Computed values

Task: estimate the r2SCAN+rVV10 result for polar orthorhombic (Pca21) HfO₂ with Ca on 3.12% of the cation sites and compensating vacancies on 1.56% of the O sites (stress-free, one quasi-random Hf31CaO63 cell, uniform polarization reversal with the polar and spacer layers swapping roles) (remark: not checked against measurements; another path to the same state is lower).
Answer: ferroelectric switching barrier 101.6 meV per formula unit

Task: estimate the PBEsol on rescaled r2SCAN geometries result for an additional Cl atom in a-MoN (in one cell, at the most stable site, with nearby atoms Mo 2.38, Mo 2.41, Mo 2.49, N 2.61, N 2.71 Å away, without zero-point energy) (remark: not checked against measurements; the glass itself settled at a site, which makes this unsure; a most stable site has a host atom moved to another place, and a lower one may have been missed; a learned potential made the glass).
Answer: solution energy E_sol at the lowest-energy site (per atom, referenced to Cl₂ gas) -0.98 eV